Computed values

1. clean Mo(110) surface, O atom (bonded to C and Hf, and to Mo of the surface; one of 3 alike) of intact adsorbed Hf(OEt)4, coverage 0.65 × 10¹⁴ cm⁻²: r2SCAN ΔSCF on r2SCAN+rVV10 geometries (remark: not checked against measurements) core-level O 1s binding-energy shift (relative to O bonded to C and Hf in gaseous Hf(OEt)4, a mean over 4 such atoms, after adding the adsorbate-free surface's work function) -0.56 eV, initial-state part of the O 1s shift (relative to O bonded to C and Hf in gaseous Hf(OEt)4, a mean over 4 such atoms, after adding the adsorbate-free surface's work function) 1.90 eV, final-state (screening) part of the O 1s shift (relative to O bonded to C and Hf in gaseous Hf(OEt)4, a mean over 4 such atoms, after adding the adsorbate-free surface's work function) -2.46 eV
2. amorphous InGaZnO<sub>4</sub> with an amorphous Al<sub>2</sub>O<sub>3</sub> overlayer, O atom (bonded to 1 Al at 1.79 Å, 1 Ga at 1.90 Å and 1 Zn at 1.97 Å; 4.3 Å from the defect's centre; 1.8 Å into the amorphous InGaZnO4 from the interface) at an O vacancy with added 2 Cl (charge 0; 0.4 Å into the amorphous InGaZnO4 from the interface) in a stack: r2SCAN ΔSCF on HSE06 geometries (remark: atoms' shifts narrowly missed their lab check; one small model of the interface; includes a wider rearrangement of the stack) XPS binding-energy shift of O 1s from the same atom's defect-free value 1.01 eV